Calculated properties

With PBEsol, we obtain for V3NbFe2 intermetallic (space group P4/mmm, No. 123) a transverse speed of sound in a polycrystal of 2.177 km/s and an elastic Debye temperature of 314.7 K.
Calculations on Cd4S2SeTe (space group I-42m, No. 121) with PET-MAD-S 1.6+D3(BJ) (machine-learned potential) yield a transverse speed of sound in a polycrystal of 1.647 km/s and an elastic Debye temperature of 182.2 K.